Calculated properties

Calculations on CsRbSc$_{2}$Te$_{4}$ in P$\bar{6}$m2 with PET-MAD-S 1.6 (machine-learned potential) (remark: without LO-TO splitting) yield a highest-frequency Γ mode without LO–TO splitting of 254 cm⁻¹.
Calculations on B2 CuPd in Pm$\bar{3}$m (-1.5% isotropic strain within the (111) plane) with LDA (remark: without LO-TO splitting) yield a highest-frequency Γ mode without LO–TO splitting of 249 cm⁻¹.
With MACE-MPA-0 (machine-learned potential), we obtain for ZrVW2N2 in Amm2 (remark: without LO-TO splitting) a highest-frequency Γ mode without LO–TO splitting of 487 cm⁻¹.
Calculations on Cd$_{2}$Se$_{5}$Zn$_{3}$ in I$\bar{4}$m2 with r²SCAN (remark: without LO-TO splitting) yield a highest-frequency Γ mode without LO–TO splitting of 229 cm⁻¹.